Compound & Symmetry & System & Theory & Result \\
\hline
Ru₃Mn & Pm3̄m & (221) surface & r2SCAN & E_surf 2.5 J/m2 \\
AuPdZrYBa & P4/nmm & - & r2SCAN & maximum local magnetic moment 0.10 μB; magnetisation μ0M 0.00 T; magnitude of the spin polarization at the Fermi level 0.00 %; FM stabilisation energy against the most favourable competing order -22 meV per magnetic atom \\
Cs₂SiSb₂ & Ibam & - & r2SCAN & magnetic moment 0.0 μ_B/atom \\
Sn₂ZnV₂ & Cmce & - & r2SCAN & magnetic moment 0.0 μ_B/atom \\
Fe₂Y₃Si₃ & Cmcm & - & r2SCAN & maximum local magnetic moment 2.36 μB; magnetisation μ0M 0.00 T; magnitude of the spin polarization at the Fermi level 0.00 %; FM stabilisation energy against the most favourable competing order -53 meV per magnetic atom \\
Al₆Mn₄Ni₅Ge₃O₂₄ & C2/m & - & r2SCAN & G-modulus 82 GPa; Young's modulus 217 GPa \\
CdNa₄O₃ & I4̄m2 & - & r2SCAN+rVV10 & calculated E_gap 1.6 eV \\
Cu3Si3B2 & P-1 & - & r2SCAN & ρ 4.79 g/cm3; energy relative to the most stable decomposition products 119 meV atom⁻¹; DOS at EF 0.21 per eV per atom \\